Simulation summary

We ran DFT-PBEsol on an orthorhombic AlNbO4(0 1 0) slab (space group Pbcn, #60) (5.6 Å film) and found that its ionization potential is 7.5 eV. We ran rev-vdW-DF2 on monoclinic NbSe4Y (space group P2/m, #10) and found that its density of states within about 0.4 eV of the Fermi level is 0.254 states/eV per atom. We ran optB88-vdW on an orthorhombic AuCuSn2(0 1 0) slab (space group Pnnm, #58) (14.6 Å film) and found that its density of states within about 0.2 eV of the Fermi level is 0.406 states/eV per atom. We ran DFT-PBEsol on CsCl-type MgY and found that its density of states within about 0.2 eV of the Fermi level is 1.260 states/eV per atom and its mean Fermi velocity is 3.014 10⁵ m/s. We ran DFT-PBEsol on GaSnTe2 (space group P4/mmm) and found that its computed band gap is 0.0 eV. When a sheet of monoclinic S2TaTe2W (space group Cm, #8) (1 layer) is calculated with vdW-DF-cx, the cleavage energy is 0.6 J/m2. When cubic Cd4SeTe3 (space group P-43m, #215) is calculated with DFT (r2SCAN), the highest zone-centre vibration of the computed cell is 161.3 cm⁻¹ and the energy of mixing from CdTe and CdSe in the F-43m structure is 10.87 meV/atom. When orthorhombic SiSn (space group Pmm2, #25) is calculated with DFT (r2SCAN), the computed band gap is 0.0 eV. When rhombohedral SbSi7 (space group R-3m, #166) (far pair) is calculated with DFT (r2SCAN), the shortest distance between the two Sb atoms is 4.617 Å. When monoclinic CdMgO4Zn2 (space group Pm, #6) is calculated with SevenNet-l3i5 (machine-learned potential), the shear modulus (Hill average) is 34.04 GPa, the Young's modulus (Hill average) is 92.86 GPa, the Poisson's ratio (Hill average) is 0.364, the longitudinal speed of sound in a polycrystal is 5.571 km/s, the transverse speed of sound in a polycrystal is 2.577 km/s and the elastic Debye temperature is 363.6 K. When orthorhombic PtRu2 (space group Immm, #71) is calculated with DFT-PBEsol, the volume is 14 Å³/atom. When a Sb-on-Ge substitution in tetragonal GeSiW (space group I4mm, #107) (20% Sb) is calculated with DFT-PBEsol, the lattice constant a is 3.286 Å, the lattice constant c is 8.141 Å, the mean distance from the doped site to its 10 nearest neighbours is 2.751 Å and the change in volume per atom is 3.420 %. We ran DFT-PBE on triclinic C4GeSi3Sn2 (space group P1, #1) and found that its electron effective mass is 0.28 m_e. When orthorhombic BiNaSSe (space group Pmn21, #31) is calculated with DFT-PBE, the lattice constant a is 4.307 Å, the lattice constant b is 12.03 Å, the lattice constant c is 3.900 Å, the density is 5.637 g/cm³, the mean distance to the nearest neighbour is 2.862 Å and the shortest distance between two atoms is 2.781 Å. We ran DFT-PBEsol on a tetragonal CdO(0 0 1) slab (space group P42/mnm, #136) (7.2 Å film) and found that its surface energy is 1.0 J/m2. Measurements on CdO (Fm-3m) find a mean surface energy of 0.5 J/m² (rough surface enthalpy from heat of dissolution of powder, heat of solution calorimetry). We ran DFT-PBE on tetragonal Co8Mo3Nb (space group P-4m2, #115) and found that its formation energy is 0.0 eV/atom. We ran HSE06@PBE on a wurtzite AlN(10-10) slab (10.8 Å film) and found that its computed smallest direct gap is 4.030 eV. Measurements on bulk AlN (2H, P63mc) find a band gap of 6.2 eV (direct). When the (0 0 1) face of brezinaite (Cr3S4) (space group C2/m, #12) (16.2 Å film) is calculated with DFT-PBE, the density of states within about 0.2 eV of the Fermi level is 0.397 states/eV per atom, the spin polarisation near the Fermi level is 26.59 % and the largest spin moment on one atom is 2.780 μB. We ran DFT (LDA) on a (010) film of NiPtSi2 (about 11 Å thick (on the ordered crystal's own axes)) and found that its computed band gap is 0.0 eV. We ran AM05 on an orthorhombic CoFe3NiPd(0 1 0) slab (space group Amm2, #38) (5.5 Å film) (remark: doubtful: it includes the strain energy of another functional's geometry) and found that its surface energy is 2.8 J/m2. When monoclinic LaO3Sc (space group C2/m, #12) is calculated with DFT-PBEsol (remark: doubtful: it includes the strain energy of another functional's geometry), the formation energy is -3.5 eV/atom. When Ge5SiN8 (space group I-4) is calculated with DFT (r2SCAN), the computed widest gap near the Fermi level is 2.809 eV and the computed gap between filled and empty levels is 2.809 eV. We ran MS2 on a sheet of 1T-HfS2 (3 layers) and found that its computed band gap is 1.3 eV. In the lab, bulk HfS2 (P-3m1) shows a band gap of 1.96 eV (indirect). We ran DFT-PBE on a trigonal CGeSiSn(11-20) slab (space group P3m1, #156) (5.6 Å film) and found that its density of states within about 0.2 eV of the Fermi level is 0.350 states/eV per atom.